First-principles data

PET-OMat-S (machine-learned potential) run on chromium gold arsenide (CrAu5As) (space group #123) (remark: not the ground state) finished: volume per atom = 18.9 A^3/atom
CHGNet 0.3.0 (machine-learned potential) run on lutetium scandium silicide (LuScSi) (space group #139), (001)-plane biaxial strain: -3% finished: volume per atom = 21.3 A^3/atom